DFT results

Formula; Case; Method; Remark; (0/-1) charge transition level above the VBM of In0.5Ga0.5As [eV]; (0/-2) charge transition level above the VBM of In0.5Ga0.5As [eV]; (-1/-2) charge transition level above the VBM of In0.5Ga0.5As [eV]
As dangling bond (backed by two Ga and one In) with added OH near the interface of Al2O3 on In0.5Ga0.5As(110); 1.0 Å deep in In0.5Ga0.5As from interface 2, the bottom (110) face of In0.5Ga0.5As in contact with Al2O3; r2SCAN meta-GGA; "one site in one model; one charge is only metastable; a lower structure may be missing; the passivant also bonds to other atoms; the same calculation in HSE06 missed its lab check"; 1.04; 1.00; 0.96